Calculated properties

δ-AuSn (P63/mmc), +1% uniaxial strain along [11-20], other dimensions held | r²SCAN (remark: without LO-TO splitting) | top zone-centre optical mode 154 cm⁻¹
SrHfO<sub>3</sub> (strontium hafnate) (#63), +2% (001) biaxial strain | r²SCAN | V/N 14.0 Å³/atom
TiMoZn<sub>4</sub> (#123) | HSE06 | V/N 14.8 Å³/atom
SrInSnH (#156) | GGA-PBEsol | calculated electronic band gap 0.35 eV
MnFeCo<sub>2</sub>Ni<sub>6</sub> (#6) | SevenNet-l3i5 (machine-learned potential) | shear sound speed (polycrystalline) 3.231 km/s | Debye characteristic temperature from elastic data 488.6 K
TaNbCo<sub>3</sub>Ag (#160) | SevenNet-l3i5 (machine-learned potential) | K<sub>0</sub> 154 GPa
Y<sub>3</sub>Pd<sub>2</sub>Ga (#123) | SG4 | electronic density of states near the Fermi level (within about 0.2 eV) 0.592 states/eV per atom
rhombohedral iron(III) fluoride (#167) | HISS (remark: not the ground state) | calculated electronic band gap 4.97 eV